We ran HSE06 on Sc at the Hf position in HfO2 (Pca2_1) (charge +1, spin 1, about C1 symmetry, nucleus: O with 3 Hf at 2.03 to 2.23 Å, 2.57 Å from the atom with the most spin) (remark: a lower, rearranged state exists; the electron may be partly the host's own) and found that its p-orbital spin population in the atom's PAW sphere is 0.083 electrons.

When Y on Al's site next to a vacancy of N in wurtzite AlN (P63mc) (charge -1, spin 1, about Cs symmetry, nucleus: N with 4 Al at 1.86 to 1.95 Å, 3.65 Å from the atom with the most spin, mean of 2 alike) is calculated with HSE06 (remark: the ground state is unsure), the p-orbital spin population in the atom's PAW sphere is 0.032 electrons.

When the F–N complex (F_{O}–N_{O}) in alpha-Al2O3 (charge +1, spin 1/2, about C1 symmetry, nucleus: O with 4 Al at 1.85 to 2.03 Å, 2.72 Å from the atom with the most spin) is calculated with HSE06, the p-orbital spin population in the atom's PAW sphere is 0.031 electrons.

We ran HSE06 on the Ca–vacancy complex (Ca_{Ga}–V_{O}) in β-Ga2O3 (C2/m) (charge 0, spin 1/2, on the O site with 3 Ga at a mean 1.91 Å and the Ga site with 6 O at a mean 2.00 Å, about C1 symmetry, nucleus: O with 3 Ga at 1.83 to 1.96 Å, 3.26 Å from the atom with the most spin) (remark: this charge is never the stable one) and found that its p-orbital spin population in the atom's PAW sphere is 0.009 electrons.

We ran HSE06 on the Hf–N complex (Hf_{Zr}–N_{O}) in monoclinic ZrO2 (charge 0, spin 1/2, on the O site with 3 Zr at a mean 2.09 Å, about C1 symmetry, nucleus: O with 3 Zr at 2.17 to 2.27 Å and 1 Hf at 2.24 Å, 2.96 Å from the atom with the most spin) (remark: this charge is never the stable one) and found that its p-orbital spin population in the atom's PAW sphere is 0.010 electrons.

We ran HSE06 on the Mg–vacancy complex (Mg_{Ti}–V_{O}) in rutile TiO2 (P4_2/mnm) (charge +1, spin 1/2, about C1 symmetry, nucleus: Ti with 6 O at 1.82 to 2.24 Å, 2.24 Å from the atom with the most spin) (remark: this charge is never the stable one) and found that its p-orbital spin population in the atom's PAW sphere is -0.002 electrons and its atomic d spin population ρ_d (PAW sphere) is -0.011 electrons.

When the C–C complex (C_{O}–C_{O}) in ZrHfO4 (Pc) (polar orthorhombic phase, Hf and Zr in alternate (001) planes, charge -1, spin 1/2, on the O site with 2 Hf and 2 Zr at a mean 2.19 Å and the O site with 2 Hf and 2 Zr at a mean 2.19 Å, about C1 symmetry, nucleus: O with 2 Hf at 2.12 to 2.23 Å and 2 Zr at 2.17 to 2.24 Å, 2.85 Å from the atom with the most spin) is calculated with HSE06 (remark: this charge is never the stable one), the p-orbital spin population in the atom's PAW sphere is 0.006 electrons.

We ran HSE06 on C on Si's site next to Ti on Si's site in beta-Si3N4 (P63/m) (charge +1, spin 1/2, about C1 symmetry, nucleus: N with 2 Si at 1.72 Å, with the most spin) and found that its p-orbital spin population in the atom's PAW sphere is 0.508 electrons.

When the Ti–vacancy complex (Ti_{Hf}–V_{Hf}) in hafnon (HfSiO4) (charge -1, spin 1/2, about C1 symmetry, nucleus: O with 1 Si at 1.58 Å and 1 Hf at 2.00 Å, 2.9 Å from the atom with the most spin) is calculated with HSE06 (remark: this charge is never the stable one), the p-orbital spin population in the atom's PAW sphere is 0.020 electrons.

We ran HSE06 on B on Mg's site next to F on O's site in MgO (Fm-3m) (charge +1, spin 1/2, about Cs symmetry, nucleus: O with 1 B at 1.53 Å and 5 Mg at 2.09 to 2.40 Å, 1.53 Å from the atom with the most spin, mean of 2 alike) and found that its p-orbital spin population in the atom's PAW sphere is 0.026 electrons.

When the Al–vacancy complex (Al_{B}–V_{N}) in h-BN (at the measured lattice, charge 0, spin 1/2, about C2 symmetry, nucleus: N with 3 B at 1.43 to 1.47 Å, 1.43 Å from the atom with the most spin, mean of 2 alike) is calculated with HSE06, the p-orbital spin population in the atom's PAW sphere is 0.018 electrons.